We ran r2SCAN+rVV10 on a free-standing (-101) film of 8 cation layers cut from monoclinic (P21/c) HfO2 (at -3% biaxial strain, bare) (remark: not checked against measurements) and found that its effective coordination number (ECoN) of cation layer 1, counted from the surface (average of the two surfaces) is 5.3, its effective coordination number (ECoN) of cation layer 2, counted from the surface (average of the two surfaces) is 6.9, its effective coordination number (ECoN) of cation layer 3, counted from the surface (average of the two surfaces) is 6.7 and its effective coordination number (ECoN) of cation layer 4, counted from the surface (average of the two surfaces) is 6.8.